DFT results

F12KLi4Pd3 (space group Im-3) / r2SCAN meta-GGA / root-mean-square displacement of K along one axis at 0 K: 0.055 angstrom / root-mean-square displacement of Li along one axis at 0 K: 0.089 angstrom / root-mean-square displacement of Pd along one axis at 0 K: 0.036 angstrom / root-mean-square displacement of F along one axis at 0 K: 0.062 angstrom
HNaO7P2Zn (space group P-1) / r2SCAN meta-GGA / root-mean-square displacement of Na along one axis at 0 K: 0.075 angstrom / root-mean-square displacement of Zn along one axis at 0 K: 0.044 angstrom / root-mean-square displacement of H along one axis at 0 K: 0.121 angstrom / root-mean-square displacement of P along one axis at 0 K: 0.041 angstrom / root-mean-square displacement of O along one axis at 0 K: 0.059 angstrom